{"formula": "YHBrI", "sg": "No. 186", "case": "at 3 GPa", "xc": "evGW@r2SCAN", "computed bandgap [eV]": 5.16}
{"formula": "Na2ThP2", "sg": "No. 164", "case": "+1.5% uniaxial strain along [0001]", "xc": "LDA (VWN)", "computed bandgap [eV]": 1.31}
{"formula": "ZrV2CuN", "sg": "No. 123", "case": "on the lattice of ZrTi2CuN", "xc": "r2SCAN+SOC", "computed bandgap [eV]": 0.00}
{"formula": "Sr3Ag2Cd2P4", "sg": "No. 164", "xc": "HSEsol", "computed bandgap [eV]": 0.66}
{"formula": "CsK2In2I5", "sg": "No. 12", "xc": "HSE06 hybrid DFT", "computed bandgap [eV]": 2.83}
{"formula": "Rb2SrSnS4", "sg": "No. 121", "case": "on the lattice of K2SrSnS4", "xc": "GW (G₀W₀@LDA)", "computed bandgap [eV]": 3.81}
{"formula": "TiTaGaC", "sg": "P-3m1", "case": "+3% biaxial strain in the (0001) plane, other dimensions held", "xc": "HISS", "computed bandgap [eV]": 0.00}
{"formula": "Pt4SiP", "sg": "No. 166", "case": "on the lattice of Rh4SiP", "xc": "TM", "computed bandgap [eV]": 0.00}